Q: What does GGA-PBEsol give for K2LiScI5Br (Cm)?
A: The mean electronic relative permittivity is 4.328 and the long-wavelength refractive index (mean over directions) is 2.080.

Q: What does GGA-PBEsol give for Mg3Cd3HfO8 (C2/m) (remark: doubtful)?
A: The mean electronic relative permittivity is 4.438 and the long-wavelength refractive index (mean over directions) is 2.107.

Q: What does r2SCAN+D4 give for CsGaF4 (P4/mmm)?
A: The mean electronic relative permittivity is 2.272, the long-wavelength refractive index (mean over directions) is 1.507 and the birefringence (extraordinary less ordinary index) is -0.014.

Task: estimate the DFT-LDA result for AlInN2 (P-4m2) (remark: doubtful).
Answer: mean electronic relative permittivity 6.371 and long-wavelength refractive index (mean over directions) 2.524